First-principles data

rev-vdW-DF2 predicts that subsurface interstitial P under the Ir(100) surface (1.7 P atoms/nm², most stable site 2.15 to 4.3 Å deep) (remark: the real surface reconstructs, unlike this one; a host atom moved far off its site) has a z(P) − z(top atoms of clean surface) of -2.60 angstrom, a nearest P–Ir separation of 2.16 angstrom and a q<sub>Bader</sub>(P) of 0.46 e. r²SCAN with a full core hole predicts that an O atom (neighbours Zn at 1.97 Å (which has 4 O), Zn at 2.03 Å (4 O), In at 2.05 Å (4 O), Zn at 2.05 Å (4 O)) in amorphous In-Zn oxide (In:Zn = 1:2) (defect-free, quenched sample 5, 1 eV broadening, energy scale calibrated to ZnO's measured peak) (remark: such values missed their lab check; a learned potential made the glass) has an onset energy of the oxygen K-edge NEXAFS spectrum at the 0.25 Mb level of 531.49 eV, a centre of gravity of the oxygen K-edge X-ray absorption spectrum over 528–548 eV of 538.43 eV, a 1st peak energy in O K-XANES (of 2 peaks) of 534.5 eV and an energy position of oxygen K-edge XANES peak 2 of 2 of 537.5 eV. HSE06 gives W on Si's site near the interface of pseudomorphic Si0.75Ge0.25 on Si(001) (Si side of interface 1, 2.0 Å in, site bound to 4 Si) (remark: one site in one model) a total spin magnetic moment (q = -1) of 1 Bohr magnetons, a minimum bond length at the W atom (W–Si bond), charge state -1 of 2.407 angstrom, a partial charge of the tungsten atom from intrinsic atomic orbitals, charge state -1 of 0.19 e and a maximum on-site spin moment from Hirshfeld partitioning, on W, charge state -1 of 0.82 Bohr magnetons. r²SCAN+rVV10 gives an S atom (bonded to Si and Ge of the surface) of adsorbed atomic S on Si<sub>0.5</sub>Ge<sub>0.5</sub>(100)-(2×1) slab whose dimer atoms each carry one H (coverage 0.82 × 10¹⁴ cm⁻²) (remark: one random arrangement of the alloy; a bond of the surface opens) a distance from adsorbate S to the bonded surface Si atom of 2.15 angstrom, a distance from adsorbate S to the bonded surface Ge atom of 2.26 angstrom and a height above the topmost non-hydrogen atom of the adsorbate-free surface of 1.4 angstrom.